DFT results

formula, theory, conduction band lineup (GaAs measured from Al0.375Ga0.625As) [eV], valence band lineup (Al0.375Ga0.625As measured from GaAs) [eV], calculated bandgap of Al0.375Ga0.625As [eV], calculated bandgap of GaAs [eV]
"AlxGa1−xAs (x = 0.375)/GaAs, pseudomorphic on GaAs(001)", HSE06+SOC, -0.292, -0.216, 1.81, 1.30